Simulation summary

GGA-PBEsol run on Pt2Fe3, film with its surfaces parallel to the (001) planes, roughly 9 Å in thickness, a {100} face of the cubic parent, outermost iron substituted with cobalt finished: mean nearest-neighbor separation = 2.603 Å, geometric thickness (center to center of the outermost atoms) = 7.368 Å, substituent–host NN distance in the slab = 2.588 Å